Compound  Space group  Case  Theory  Remark  Result
the reaction SiH4* → SiH3* + H* on Co/Si-terminated CoSi(100) precovered with 3.2 Me-amd per nm²  -  1.56 nm² cell, Me-amd: N,N'-dimethylacetamidinate  RPBE//rev-vdW-DF2  the layer has a lower arrangement that the search missed; the clean surface's cell may differ in width; the clean surface's value is doubtful  ΔE_TS relative to the clean surface (gas-phase reference for both) 1.11 eV
interstitial O atom near the interface of a HfO2 layer on Si(001)  -  0.7 Å into the Si from interface 1, the upper (001) face of Si against HfO2, bonded to 2 Si at charge 0, bonded to 1 Hf + 2 Si at charge -2  r2SCAN  one site in one model; one charge is only metastable; the same calculation in HSE06 missed its lab check  thermodynamic charge-state transition energy (0/-2) from the top of the silicon valence band 1.20 eV
reaction Rh(Me-amd)(CO)2* → Rh(CH3NC(CH3)NCH2)(CO)2* + H* on Rh(111) precovered with 1.9 Me-amd per nm²  -  1.57 nm² cell, Me-amd: N,N'-dimethylacetamidinate  harmonic transition-state theory on RPBE//rev-vdW-DF2  may be too fast, as any rise to the separated fragments isn't counted  log10 of the forward rate constant in s⁻¹ at 200 °C -0.1; log10 of the forward rate constant in s⁻¹ at 300 °C 1.9; log10 of the forward rate constant in s⁻¹ at 400 °C 3.3; log10 of the reactive sticking coefficient at 300 °C, neglecting site blocking by the layer -18.5
reaction Pt(CH3)2(cod)(g) + 20 N2O(g) → Pt(s) + 10 CO2(g) + 9 H2(g) + 20 N2(g)  -  cod: 1,5-cyclooctadiene  r2SCAN+rVV10//rev-vdW-DF2  this method missed its lab check, putting depositions too far uphill  electronic energy change of the reaction, ΔE -45.74 eV; reaction free energy at 200 °C with each gas at 1 bar -60.14 eV; reaction free energy at 300 °C with each gas at 1 bar -62.62 eV; reaction free energy at 400 °C with each gas at 1 bar -65.15 eV
attack by H2O2, with retention of its O–O bond, that ruptures the Y–O bond of an Y(OH)2(H2O)-OY(OH)2(H2O) cluster representing Y2O3 in aqueous medium  -  plus 3 explicit H2O, etchant conc. 1 M, route beginning with attachment of the incoming group to the metal  PBE0-D3(BJ)/SMD//B3LYP-D4  this method missed its lab check; the metal has fewer neighbors than in many solids, so may react far more easily than its film; the metal may hold too few waters; ωB97M-V's barriers on metals are below measured ones; forms with a further bridge, which can be much lower, were left out  activation free energy at 25 °C (largest rise from the reactants or any earlier minimum, on or off the pathway) 39.6 kJ mol⁻¹; log10 of the per-bond transition state theory rate in s⁻¹ at 25 °C in 1 M etchant 5.9
α-Al2O3 (0001) (hydroxylated, bridging OH: 15.3 nm⁻²)  -  C atom (in C6H14O3V; bonded to 3 H and C; one of 4 alike) of the adsorbed product of the step O-H* + VO(OiPr)3 → O-VO(OiPr)2* + iPrOH, areal coverage of 0.73 per square nanometer  r2SCAN ΔSCF on r2SCAN+rVV10 geometries  not checked against measurements; the product may have lower forms  core-level C 1s binding-energy shift (relative to C bonded to 3 H and C in gaseous VO(OiPr)3) -0.60 eV; initial-state part of the C 1s shift (relative to C bonded to 3 H and C in gaseous VO(OiPr)3) 0.03 eV; final-state (screening) part of the C 1s shift (relative to C bonded to 3 H and C in gaseous VO(OiPr)3) -0.63 eV
NiSi2  Fm-3m  Bi on Ni's site  PBEsol on r2SCAN geometries  not checked against measurements  heat of solution of bismuth (references: bulk Bi and bulk Ni) 7.05 eV
w-AlN  -  Na atom occupying an Al lattice site (Na_Al), charge +1, spin 3/2, about C3v symmetry, nucleus: Al with 4 N at 1.86 to 1.90 Å, 3.22 Å from the atom with the most spin, mean of 3 alike  PBEsol on HSE06 geometries  -  ²⁷Al nuclear quadrupole coupling constant (NQCC) -2.77 MHz; Voronoi spin population of the atom 0.001 electrons
initially clean, siloxane-terminated α-quartz SiO2(0001) surface after adsorption of 7.0 HBr molecules per nm²  -  1.44 nm^2 surface supercell  rev-vdW-DF2//r2SCAN+rVV10  a rebuilt layer, which a real surface needn't reach  change in the vacuum level from the unmodified surface, with potentials aligned deep in the slab -0.58 eV
CH3 adsorbed on Ru(0001) precovered with 1.9 chd per nm²  -  1.59 nm² cell, chd: 1,3-cyclohexadiene  RPBE//rev-vdW-DF2  the same calculation in rev-vdW-DF2 missed its lab check on clean surfaces  adsorption energy E_ads (negative = bound) -1.56 eV
4H-SiC  -  defect pair of a H interstitial defect and an As atom occupying a Si lattice site (H_i–As_Si), quasi-cubic (k) Si site, total magnetic moment 0 μB for q = +2 and 1 μB for q = +1, metastable configuration for q = +2  DD-r2SCAN  one charge is never the lowest (negative U); the pair isn't bound at some charges; one vibration describes it poorly; such barriers missed their lab check, and real ones can be far lower  classical hole capture barrier at charge +1 from the configuration coordinate diagram 0.25 eV
α-GaN  -  Pd atom occupying a Ga lattice site (Pd_Ga), neutral defect with 3 unpaired electrons  r2SCAN  -  Pd-N bond length (4 nearest N atoms) 2.10 Å; Pd–N bond-stretching stiffness for each of the 4 N atoms closest to Pd 6.3 eV/Å²
an O dangling bond (backed by two Hf) with added H near the interface of amorphous HfO2 on monolayer WS2  -  1.5 Å into the amorphous HfO2 from interface 2  r2SCAN+rVV10  one site in one model; shallow levels aren't counted; a lower structure may be missing  stable net charge for a Fermi energy anywhere between the band edges of the WS2 monolayer 0.00 e
the reaction MoOBr2* → MoBr2* + O* on Mo/Si-terminated tetragonal MoSi2(110)  -  -  harmonic transition-state theory on optB88-vdW//rev-vdW-DF2  the same calculation in rev-vdW-DF2 missed its lab check on barriers  log10 of the forward rate constant in s⁻¹ at 200 °C 3.3; log10 of the forward rate constant in s⁻¹ at 300 °C 5.1; log10 of the forward rate constant in s⁻¹ at 400 °C 6.3; log10 of the backward rate constant in site⁻¹ s⁻¹ at 300 °C and unit coverages 7.7
clean W(110)  -  surface W atom (bonded to 10 W, and to Ti of the adsorbate; level with the adsorbate-free surface's top heavy atom; one of 2 alike) beside the adsorbed product of the step TiCl3* → TiCl2* + Cl* (earlier: TiCl4 dissociates at its bond to Cl), areal coverage of 0.88 per square nanometer  RPBE ΔSCF on r2SCAN+rVV10 geometries  its lab check passed, but had no case like this; the product may have lower forms  W 4f7/2 BE (vs. E_F, one-point calibration to experiment) 30.88 eV; W 4f7/2 binding energy shift relative to the substrate peak -0.51 eV
monoclinic ZnGaInO4  P2/m  defect pair of a Li atom occupying a Zn lattice site and a Li atom occupying a Zn lattice site (Li_Zn–Li_Zn), row-ordered Ga/Zn, charge state -1, S = 1/2, approximate Cs symmetry  PBEsol on HSE06 geometries  -  integrated spin density summed over all Ga sites -0.01 electrons; integrated spin density summed over all In sites 0.00 electrons; integrated spin density summed over all Li sites -0.01 electrons; integrated spin density summed over all O sites 1.00 electrons; integrated spin density summed over all Zn sites 0.01 electrons